- asymmetric 82° ($\bar{5}$ 5 $\bar{6}$)/(2 1 $\bar{1}$) boundary in a θ-CuAl$_{2}$ bicrystal: r2SCAN area-normalized excess volume 0.12 Å